Calculated properties

transition-state theory on r²SCAN+rVV10 run on organosilicate glass (SiCOH) with two methyl groups to three Si (modelled as Si27C18O45H54), reaction Si-O + CH3OH → Si-OCH3 + H-O of one molecule with one Si-O bond, at one 1.62 Å bond picked as typical, with the attacked Si bonded to 4 O, and the leaving O to 2 Si at an angle of 139° to the bond (remark: not checked against measurements; the glass is a bond-switching model; no tunnelling or back reaction) finished: log10(A/s⁻¹) at 25 °C (ZPE term included in A) = 13.3, log10(k/s⁻¹) at 400 °C, with the molecule already next to the bond = -1.3, decadic logarithm of the rate in s⁻¹, normalised per bond, with the dissolved molecules in equilibrium with 1 bar of gas at 400 °C = -5.7, log10(A/s⁻¹) at 400 °C (ZPE term included in A) = 12.3, log10(k/s⁻¹) at 900 °C, with the molecule already next to the bond = 4.2, decadic logarithm of the rate in s⁻¹, normalised per bond, with the dissolved molecules in equilibrium with 1 bar of gas at 900 °C = -1.4
transition-state theory on r²SCAN+rVV10 run on F-doped silicon oxide (SiOF) with 7 at.% F (amorphous Si36F8O68 model), reaction Si-O + NH3 → Si-NH2 + H-O of one molecule with one Si-O bond, attack on Si bonded to 4 O, cleaving one typical 1.62 Å bond to O that bridges 2 Si at 142° (remark: not checked against measurements; the glass is a bond-switching model; other bonds change too; includes the molecule's move from another atom, where it may react more easily; no tunnelling or back reaction) finished: log10(A/s⁻¹) at 25 °C (ZPE term included in A) = 14.5, log10(k/s⁻¹) at 400 °C, with the molecule already next to the bond = 0.1, log10(A/s⁻¹) at 400 °C (ZPE term included in A) = 13.6, log10(k/s⁻¹) at 900 °C, with the molecule already next to the bond = 5.6, log10(A/s⁻¹) at 900 °C (ZPE term included in A) = 13.3
transition-state theory on r²SCAN+rVV10 run on hydrogenated amorphous silicon carbonitride (SiCN:H) with 39% H (modelled as Si36N22C28H54), reaction Si-N + CH3OH → Si-OCH3 + H-N of one molecule with one Si-N bond, at one 1.77 Å bond picked as typical, with the attacked Si bonded to 1 N and 3 C, and the leaving N to 3 Si at angles of 113° and 119° to the bond (remark: not checked against measurements; the glass is a bond-switching model; no tunnelling or back reaction) finished: log10(A/s⁻¹) at 25 °C (ZPE term included in A) = 14.6, log10(k/s⁻¹) at 400 °C, with the molecule already next to the bond = -1.8, decadic logarithm of the rate in s⁻¹, normalised per bond, with the dissolved molecules in equilibrium with 1 bar of gas at 400 °C = -7.6, log10(A/s⁻¹) at 400 °C (ZPE term included in A) = 13.5, log10(k/s⁻¹) at 900 °C, with the molecule already next to the bond = 4.4, decadic logarithm of the rate in s⁻¹, normalised per bond, with the dissolved molecules in equilibrium with 1 bar of gas at 900 °C = -2.2
transition-state theory on r²SCAN+rVV10 run on amorphous SiC:H with a hydrogen content of 42 at.% (simulation cell Si40C44H60), reaction Si-Si + H2O → Si-OH + H-Si of one molecule with one Si-Si bond, selected typical bond: 2.41 Å, target Si coordination: 3 C and 1 Si, leaving Si coordination: 3 C and 1 Si, angles to the bond at the leaving atom: 100°, 104°, 118° (remark: not checked against measurements; the glass is a bond-switching model; the highest of 2 saddles; no tunnelling or back reaction) finished: log10(A/s⁻¹) at 25 °C (ZPE term included in A) = 13.6, log10(k/s⁻¹) at 400 °C, with the molecule already next to the bond = -7.0, decadic logarithm of the rate in s⁻¹, normalised per bond, with the dissolved molecules in equilibrium with 1 bar of gas at 400 °C = -14.0, log10(A/s⁻¹) at 400 °C (ZPE term included in A) = 12.4, log10(k/s⁻¹) at 900 °C, with the molecule already next to the bond = 0.9, decadic logarithm of the rate in s⁻¹, normalised per bond, with the dissolved molecules in equilibrium with 1 bar of gas at 900 °C = -5.8
transition-state theory on r²SCAN+rVV10 run on Si32P4O74 supercell representing PSG with Si/P = 8, reaction P=O + HF → P(F)-OH of one molecule with one P=O bond, one reaction site chosen for a low transition state: 1.46 Å double bond, attacked P 4-fold coordinated by O, doubly bonded O coordinated to 1 P (remark: not checked against measurements; the glass is a bond-switching model; other bonds change too; the highest of 2 saddles; rough, as the saddle's unstable mode wasn't resolved; no tunnelling or back reaction) finished: log10(A/s⁻¹) at 900 °C (ZPE term included in A) = 12.2
transition-state theory on r²SCAN+rVV10 run on borosilicate glass with four B to 15 Si (modelled as Si30B8O72), reaction Si-O + H2O → Si-OH + H-O of one molecule with one Si-O bond, at one 1.63 Å bond picked for a low transition state and for a low product, with the attacked Si bonded to 4 O, and the leaving O to 1 B and 1 Si at an angle of 137° to the bond (remark: not checked against measurements; the glass is a bond-switching model; no tunnelling or back reaction) finished: log10(A/s⁻¹) at 900 °C (ZPE term included in A) = 11.9
transition-state theory on r²SCAN+rVV10 run on amorphous SiO2, reaction Si-O + NH3 → Si-NH2 + H-O of one molecule with one Si-O bond, at one 1.65 Å bond picked for a low transition state and for a low product, with the attacked Si bonded to 4 O, and the leaving O to 2 Si at an angle of 157° to the bond (remark: not checked against measurements; a learned potential made the glass; no tunnelling or back reaction) finished: log10(A/s⁻¹) at 25 °C (ZPE term included in A) = 13.9, log10(k/s⁻¹) at 400 °C, with the molecule already next to the bond = 9.4, decadic logarithm of the rate in s⁻¹, normalised per bond, with the dissolved molecules in equilibrium with 1 bar of gas at 400 °C = 2.4, log10(A/s⁻¹) at 400 °C (ZPE term included in A) = 13.4, log10(k/s⁻¹) at 900 °C, with the molecule already next to the bond = 11.0, decadic logarithm of the rate in s⁻¹, normalised per bond, with the dissolved molecules in equilibrium with 1 bar of gas at 900 °C = 3.5
transition-state theory on r²SCAN+rVV10 run on amorphous SiN:H containing 20 at.% hydrogen (modeled as Si44N62H26), reaction Si-H + H2 → Si-H + H2 of one molecule with one Si-H bond, one representative 1.48 Å bond, attacked Si coordinated by 1 H and 3 N, leaving H by 1 Si (remark: not checked against measurements; the glass is a bond-switching model; other bonds change too; no tunnelling or back reaction) finished: log10(A/s⁻¹) at 25 °C (ZPE term included in A) = 12.2, log10(k/s⁻¹) at 400 °C, with the molecule already next to the bond = -7.2, decadic logarithm of the rate in s⁻¹, normalised per bond, with the dissolved molecules in equilibrium with 1 bar of gas at 400 °C = -12.7, log10(A/s⁻¹) at 400 °C (ZPE term included in A) = 12.0, log10(k/s⁻¹) at 900 °C, with the molecule already next to the bond = 0.8, decadic logarithm of the rate in s⁻¹, normalised per bond, with the dissolved molecules in equilibrium with 1 bar of gas at 900 °C = -4.5
transition-state theory on r²SCAN+rVV10 run on a-SiO2 with OH:Si = 1:6 (Si36O75H6 cell), reaction Si-O + H2 → Si-H + H-O of one molecule with one Si-O bond, attack on Si bonded to 4 O, cleaving one typical 1.61 Å bond to O that bridges 2 Si at 157° (remark: not checked against measurements; the glass is a bond-switching model; no tunnelling or back reaction) finished: log10(A/s⁻¹) at 25 °C (ZPE term included in A) = 11.8, log10(k/s⁻¹) at 400 °C, with the molecule already next to the bond = -5.2, decadic logarithm of the rate in s⁻¹, normalised per bond, with the dissolved molecules in equilibrium with 1 bar of gas at 400 °C = -13.9, log10(A/s⁻¹) at 400 °C (ZPE term included in A) = 11.6, log10(k/s⁻¹) at 900 °C, with the molecule already next to the bond = 1.8, decadic logarithm of the rate in s⁻¹, normalised per bond, with the dissolved molecules in equilibrium with 1 bar of gas at 900 °C = -5.2
transition-state theory on r²SCAN+rVV10 run on OSG network (SiCOH) of composition Si30C10O55H30 with a third as many CH3 groups as silicon atoms, reaction Si-CH3 + HF → Si-F + CH4 of one molecule with one Si-CH3 bond, attack on Si bonded to 3 O and 1 C, cleaving one typical 1.84 Å bond to C that carries 3 H and 1 Si, at 111°, 111° and 111° to that bond (remark: not checked against measurements; the glass is a bond-switching model; no tunnelling or back reaction) finished: log10(A/s⁻¹) at 900 °C (ZPE term included in A) = 12.0
transition-state theory on r²SCAN+rVV10 run on amorphous Si4O5N2, reaction Si-O + HF → Si-F + H-O of one molecule with one Si-O bond, at one 1.65 Å bond picked for a low product, with the attacked Si bonded to 2 O and 2 N, and the leaving O to 2 Si at an angle of 91° to the bond (remark: not checked against measurements; a learned potential made the glass; the attacked bond doesn't fully break; no tunnelling or back reaction) finished: log10(A/s⁻¹) at 900 °C (ZPE term included in A) = 12.8
transition-state theory on r²SCAN+rVV10 run on a-SiOCN (11 at.% H, Si40O40N18C10H14 supercell), reaction Si-C + NH3 → Si-NH2 + H-C of one molecule with one Si-C bond, attack on Si bonded to 1 O and 3 C, cleaving one typical 1.84 Å bond to C that carries 2 H and 2 Si, at 105°, 109° and 114° to that bond (remark: not checked against measurements; the glass is a bond-switching model; other bonds change too; includes the molecule's move from another atom, where it may react more easily; no tunnelling or back reaction) finished: log10(A/s⁻¹) at 25 °C (ZPE term included in A) = 15.4, log10(k/s⁻¹) at 400 °C, with the molecule already next to the bond = -9.5, log10(A/s⁻¹) at 400 °C (ZPE term included in A) = 14.0, log10(k/s⁻¹) at 900 °C, with the molecule already next to the bond = 0.1, log10(A/s⁻¹) at 900 °C (ZPE term included in A) = 13.7
transition-state theory on r²SCAN+rVV10 run on amorphous carbon-doped silicon oxide (SiCOH) with a methyl/Si molar ratio of unity (represented by Si22C22O33H66), reaction Si-O + H2O → Si-OH + H-O of one molecule with one Si-O bond, representative scissile bond of 1.63 Å, attacked Si center bearing 3 O and 1 C, departing O 2-fold coordinated by Si with a bond angle of 148° (remark: not checked against measurements; the glass is a bond-switching model; rough, as the saddle's unstable mode wasn't resolved; no tunnelling or back reaction) finished: log10(A/s⁻¹) at 25 °C (ZPE term included in A) = 13.2, log10(k/s⁻¹) at 400 °C, with the molecule already next to the bond = -0.5, decadic logarithm of the rate in s⁻¹, normalised per bond, with the dissolved molecules in equilibrium with 1 bar of gas at 400 °C = -5.9, log10(A/s⁻¹) at 400 °C (ZPE term included in A) = 12.4, log10(k/s⁻¹) at 900 °C, with the molecule already next to the bond = 4.8, decadic logarithm of the rate in s⁻¹, normalised per bond, with the dissolved molecules in equilibrium with 1 bar of gas at 900 °C = -1.2
transition-state theory on r²SCAN+rVV10 run on Si32C16O48H32 supercell representing OSG (SiCOH) with one CH2 bridge per three oxygen bridges, reaction Si-O + HBr → Si-Br + H-O of one molecule with one Si-O bond, one bond selected for low ETS, r = 1.64 Å, θ(Si–O–Si) = 135°, nearest neighbors of attacked Si: 3 O and 1 C, of leaving O: 2 Si (remark: not checked against measurements; the glass is a bond-switching model; rough, as the saddle's unstable mode wasn't resolved; no tunnelling or back reaction) finished: log10(A/s⁻¹) at 900 °C (ZPE term included in A) = 11.8
transition-state theory on r²SCAN+rVV10 run on Si52N56H16 model of Si-rich a-SiN:H with 13% hydrogen content, reaction Si-H + HF → Si-F + H2 of one molecule with one Si-H bond, one representative 1.47 Å bond, attacked Si coordinated by 1 H and 3 N, leaving H by 1 Si (remark: not checked against measurements; the glass is a bond-switching model; no tunnelling or back reaction) finished: log10(A/s⁻¹) at 25 °C (ZPE term included in A) = 14.2, log10(k/s⁻¹) at 400 °C, with the molecule already next to the bond = 6.7, decadic logarithm of the rate in s⁻¹, normalised per bond, with the dissolved molecules in equilibrium with 1 bar of gas at 400 °C = -2.0, log10(A/s⁻¹) at 400 °C (ZPE term included in A) = 13.4, log10(k/s⁻¹) at 900 °C, with the molecule already next to the bond = 9.3, decadic logarithm of the rate in s⁻¹, normalised per bond, with the dissolved molecules in equilibrium with 1 bar of gas at 900 °C = 1.3
transition-state theory on r²SCAN+rVV10 run on borophosphosilicate glass with three B and two P to 14 Si (modelled as Si28B6P4O75), reaction Si-O + NH3 → Si-NH2 + H-O of one molecule with one Si-O bond, at one 1.61 Å bond picked as typical, with the attacked Si bonded to 4 O, and the leaving O to 2 Si at an angle of 139° to the bond (remark: not checked against measurements; the glass is a bond-switching model; a higher saddle may lie on the way; no tunnelling or back reaction) finished: log10(A/s⁻¹) at 900 °C (ZPE term included in A) = 12.4